First-principles data

According to SevenNet-l3i5 (machine-learned potential), ScFe2SiC [#63] has a ΔEf of -0.6 eV/atom.
According to LDA+SOC, ZrAu intermetallic [#123] (remark: doubtful: it includes the strain energy of another functional's geometry) has a ΔEf of -0.6 eV/atom.
At the AM05 level, Nb3Al2C (niobium aluminum carbide) [#213] (remark: doubtful: it includes the strain energy of another functional's geometry) shows a ΔEf of -0.5 eV/atom.
According to DFT-PBEsol, Ca3Al2Ge4 (calcium aluminum germanide) [#12] has a ΔEf of -0.5 eV/atom.
According to DFT-HSE06, Hf3ZrV4C6N2 [#6] has a ΔEf of -0.9 eV/atom.
At the DFT-r2SCAN level, Ta5Ru3 intermetallic [#123] shows a ΔEf of -0.3 eV/atom.
At the MACE-MPA-0 (machine-learned potential) level, Ca8Pd3Au3Zn2 intermetallic [#42] shows a ΔEf of -0.7 eV/atom.
At the AM05 level, HfTiAuCu intermetallic [#99] (remark: doubtful: it includes the strain energy of another functional's geometry) shows a ΔEf of -0.3 eV/atom.